SiH₄ on the hfac-covered Rh(111) surface (1.3 hfac nm⁻²), 1.57 nm² cell, hfac: hexafluoroacetylacetonate by rev-vdW-DF2 (remark: an adsorbed state may be short-lived; only a state on top of the layer, and a chemisorbed one may have been missed; it may split as it lands) → d_Si–H of the adsorbed species 1.49 Å